a free-standing (111) film of 5 cation layers cut from monoclinic (P21/c) HfO2, with 3 HCl taken up on each face per 49 Å² cell by r2SCAN+rVV10 (remark: not checked against measurements) => CN_eff (cation layer 1 from the surface, two-face average) 6.5, CN_eff (cation layer 2 from the surface, two-face average) 6.7, CN_eff (cation layer 3 from the surface, two-face average) 6.7
free-standing α-PbO2-type (Pbcn) GeO2(110) slab with 4 cation layers, reference cell for hkl: 4.3 × 5.3 × 4.8 Å, adsorbate loading per face: 2 HF per 33 Å² by r2SCAN+rVV10 (remark: not checked against measurements) => CN_eff (cation layer 1 from the surface, two-face average) 5.9, CN_eff (cation layer 2 from the surface, two-face average) 6.0